Simulation summary

MoTe2, neutral vacancy on the Te sublattice (VTe) in a sheet, 36 atoms per supercell by HSE06 hybrid DFT (remark: doubtful) -> ionization energy 5.25 eV
(0 0 1)-oriented rock-salt MgO surface, t_film = 4.3 Å by HSE06@PBE -> ionization energy 6.56 eV; vs observed: MgO (Fm-3m): ionisation energy = 9.1 eV (UPS)